Computed values

According to HSEsol, cubic SrF<sub>2</sub> has a maximum phonon frequency at Γ with the non-analytical term correction of 394 1/cm and a wavenumber of the LO mode at the zone centre of 394 1/cm. Experiment gives it a zone-centre LO phonon of 381 cm⁻¹ (fluorite, 298 K).
At the r²SCAN+rVV10 level, Be (space group P63/mmc) (remark: the same as without the splitting, since it has no polar mode) shows a maximum phonon frequency at Γ with the non-analytical term correction of 713 1/cm.
According to BLYP, delafossite LaCuO<sub>2</sub> has a maximum phonon frequency at Γ with the non-analytical term correction of 647 1/cm.
According to DFT-LDA, Ti<sub>3</sub>GeC<sub>2</sub> (space group P6<sub>3</sub>/mmc) (remark: the same as without the splitting, since it is a metal in LDA) has a maximum phonon frequency at Γ with the non-analytical term correction of 692 1/cm.
According to r²SCAN+D4, zinc-blende GaP (space group F-43m) has a maximum phonon frequency at Γ with the non-analytical term correction of 401 1/cm and a wavenumber of the LO mode at the zone centre of 401 1/cm. In experiments on it, the zone-centre LO phonon is 401.9 cm⁻¹.
At the r²SCAN0 level, anatase TiO2 (space group I41/amd) shows a maximum phonon frequency at Γ with the non-analytical term correction of 912 1/cm.
According to r²SCANh, xenotime HoPO<sub>4</sub> has a maximum phonon frequency at Γ with the non-analytical term correction of 1208 1/cm.
At the DFT (PBE) level, CrBr<sub>3</sub> (space group R-3) shows a maximum phonon frequency at Γ with the non-analytical term correction of 295 1/cm.
At the revPBE level, monoclinic CuO (space group C2/c) (remark: the same as without the splitting, since it is a metal in revPBE) shows a maximum phonon frequency at Γ with the non-analytical term correction of 505 1/cm.
According to r²SCAN+rVV10, pyrochlore La<sub>2</sub>Hf<sub>2</sub>O<sub>7</sub> (space group Fd-3m) has a maximum phonon frequency at Γ with the non-analytical term correction of 762 1/cm.
According to PBE+D3, hcp Zn (space group P63/mmc) (remark: the same as without the splitting, since it has no polar mode) has a maximum phonon frequency at Γ with the non-analytical term correction of 171 1/cm.
According to r²SCAN+rVV10, bismuthinite (Bi<sub>2</sub>S<sub>3</sub>) has a maximum phonon frequency at Γ with the non-analytical term correction of 305 1/cm.
At the r²SCAN+D4 level, ZnTe (space group F-43m) shows a maximum phonon frequency at Γ with the non-analytical term correction of 207 1/cm and a wavenumber of the LO mode at the zone centre of 207 1/cm. When it is measured, the zone-centre LO phonon is 26 meV.
At the BLYP level, wurtzite GaN (space group P6<sub>3</sub>mc) shows a maximum phonon frequency at Γ with the non-analytical term correction of 677 1/cm. Experimentally, it has a zone-centre LO phonon of 735 cm⁻¹ (wurtzite, 298 K, A1, Raman).
According to HSEsol, T′-Nd<sub>2</sub>CuO<sub>4</sub> has a maximum phonon frequency at Γ with the non-analytical term correction of 627 1/cm.
According to HSE06+D3, Rb2ZrF6 (space group P-3m1) has a maximum phonon frequency at Γ with the non-analytical term correction of 590 1/cm.
According to r²SCAN+U, B1 MnO (remark: with HSE06's ε∞) has a maximum phonon frequency at Γ with the non-analytical term correction of 543 1/cm and a wavenumber of the LO mode at the zone centre of 543 1/cm. In the lab, MnO (Fm-3m) shows a zone-centre LO phonon of 552 cm⁻¹ (infrared reflectivity oscillator fit).
At the HSE06+D3 level, rock-salt KCl shows a maximum phonon frequency at Γ with the non-analytical term correction of 220 1/cm and a wavenumber of the LO mode at the zone centre of 220 1/cm. Experiment gives it a zone-centre LO phonon of 212 cm⁻¹ (NaCl structure, electric-field-induced Raman).
At the B3LYP level, TlCl (space group Pm-3m) shows a maximum phonon frequency at Γ with the non-analytical term correction of 145 1/cm and a wavenumber of the LO mode at the zone centre of 145 1/cm. When TlCl (Pm-3m) is measured, the zone-centre LO phonon is 158 cm⁻¹ (infrared reflectivity oscillator fit).
According to r²SCAN+rVV10, kyawthuite (BiSbO4) (space group C2/c) has a maximum phonon frequency at Γ with the non-analytical term correction of 776 1/cm.
According to vdW-DF3-opt2, rock-salt EuTe (remark: the same as without the splitting, since it is a metal in vdW-DF3-opt2) has a maximum phonon frequency at Γ with the non-analytical term correction of 120 1/cm. Measurements on EuTe (phase not stated) find a zone-centre LO phonon of 145 cm⁻¹ (1.8 K, resonant Raman scattering).
At the r²SCAN+D3 level, zinc-blende GaAs (space group F-43m) shows a maximum phonon frequency at Γ with the non-analytical term correction of 291 1/cm and a wavenumber of the LO mode at the zone centre of 291 1/cm. When GaAs (F-43m) is measured, the zone-centre LO phonon is 8.8 THz (single crystal, photoexcited, 1e18 carriers per cm3, pump-probe transient reflectivity).
According to r²SCAN, harmonic, chalcopyrite AgGaS<sub>2</sub> has a maximum phonon frequency at Γ with the non-analytical term correction of 390 1/cm.
According to PBEsol, harmonic, on the crystal relaxed again in that, zinc-blende InP (space group F-43m) has a maximum phonon frequency at Γ with the non-analytical term correction of 331 1/cm and an ω<sub>TO</sub>(Γ) of 296 1/cm. As measured, it has a zone-centre LO phonon of 345 cm⁻¹ (bulk reference value) and a zone-centre TO phonon of 9.11 THz (cubic).
According to rev-vdW-DF2, NaCl-type AgF (remark: the same as without the splitting, since it is a metal in rev-vdW-DF2) has a maximum phonon frequency at Γ with the non-analytical term correction of 182 1/cm. In the lab, it shows a zone-centre LO phonon of 9.6 THz (NaCl structure).
According to revPBE, InTe (space group Fm-3m) (remark: the same as without the splitting, since it is a metal in revPBE) has a maximum phonon frequency at Γ with the non-analytical term correction of 70.8 1/cm.
At the HSE06+D3 level, tetragonal BiOI shows a maximum phonon frequency at Γ with the non-analytical term correction of 523 1/cm.
According to HSE06 hybrid DFT, xenotime TmPO<sub>4</sub> has a maximum phonon frequency at Γ with the non-analytical term correction of 1211 1/cm.
At the revPBE+D3 level, cubic SiP<sub>2</sub>O<sub>7</sub> (space group Pa-3) shows a maximum phonon frequency at Γ with the non-analytical term correction of 1317 1/cm.
At the PBE0 level, NaNO2 (space group Imm2) shows a maximum phonon frequency at Γ with the non-analytical term correction of 1476 1/cm.
At the revPBE+D3 level, Cs<sub>2</sub>HfF<sub>6</sub> (space group P-3m1) shows a maximum phonon frequency at Γ with the non-analytical term correction of 552 1/cm.
According to r²SCAN+D3, rock-salt BaSe has a maximum phonon frequency at Γ with the non-analytical term correction of 175 1/cm and a wavenumber of the LO mode at the zone centre of 175 1/cm. When it is measured, the zone-centre LO phonon is 156 cm⁻¹.